{"formula": "iron monoboride", "sg": "Pnma, no. 62", "case": "+2% biaxial strain in the (010) plane", "expt.": "unstrained FeB (Pnma): band gap 0 eV (a metal, no gap)", "xc": "DFT (LDA)", "calculated bandgap energy [eV]": 0.00}
{"formula": "MoNbS8W2", "sg": "P3m1, no. 156", "case": "-1.5% biaxial strain in the (0001) plane", "xc": "DFT (LDA)", "density of states N(E) averaged over approximately EF ± 0.4 eV [states/eV per atom]": 0.199}
{"formula": "Mo2N3V", "sg": "P-3m1, no. 164", "case": "at 1.5 GPa", "xc": "DFT-PBEsol", "V/N [Å³ per atom]": 9.3}
{"formula": "HfSSe3Sn", "sg": "P3m1, no. 156", "xc": "PBE+D3(BJ)", "calculated minimum direct band gap [eV]": 0.942}